Computed values

Co6Ga5Al (Cmmm) by r2SCAN+rVV10 -> density of states within about 0.4 eV of the Fermi level 0.564 states/eV per atom
trigonal Ti3VAl2N2 (P-3m1, No. 164), ordered, space group P-3m1, 0% unlike pairs by TASK -> density of states within about 0.4 eV of the Fermi level 0.424 states/eV per atom
orthorhombic Ta6MoW4Rh (Imm2, No. 44) by r2SCAN meta-GGA -> density of states within about 0.4 eV of the Fermi level 0.523 states/eV per atom
tetragonal AgSbH6 (P4/mmm, No. 123), ordered, space group P4/mmm, 33% unlike pairs by DFT-LDA -> density of states within about 0.4 eV of the Fermi level 0.148 states/eV per atom
orthorhombic Ta11W (Cmmm, No. 65), +1.5% (001) biaxial strain by r2SCAN meta-GGA -> density of states within about 0.4 eV of the Fermi level 1.186 states/eV per atom, energy relative to the unstrained cell 6.084 meV/atom, mean in-plane stress, positive in tension 3.724 GPa
Ga (R-3m), -1.5% biaxial strain in the (0001) plane by DFT-LDA -> density of states within about 0.4 eV of the Fermi level 0.261 states/eV per atom
orthorhombic Pd3Au2Al (Cmmm, No. 65) by rMS-RPBEl -> density of states within about 0.4 eV of the Fermi level 0.305 states/eV per atom
Ti4GaC3 MAX phase, -2% (0001) biaxial strain by r2SCAN meta-GGA -> density of states within about 0.4 eV of the Fermi level 0.254 states/eV per atom, energy relative to the unstrained cell 14.45 meV/atom, mean in-plane stress, positive in tension -9.918 GPa
tetragonal Zr3ScPt4Pd8 (I4/mmm, No. 139) by r2SCAN meta-GGA -> density of states within about 0.4 eV of the Fermi level 0.197 states/eV per atom
triclinic ordered MgTe0.25Se0.25S2.5 (P-1, No. 2), at 3 GPa by PBEsol+D3(BJ) -> density of states within about 0.4 eV of the Fermi level 0.224 states/eV per atom
W6AgSe8 (R-3) by r2SCAN meta-GGA -> density of states within about 0.4 eV of the Fermi level 0.523 states/eV per atom, shear modulus (Hill average) 20.26 GPa, Young's modulus (Hill average) 53.92 GPa, elastic constant C11 64.54 GPa, elastic constant C12 30.38 GPa, elastic constant C13 43.10 GPa
Ti3TaC3 (Cmcm) by SOGGA -> density of states within about 0.4 eV of the Fermi level 0.354 states/eV per atom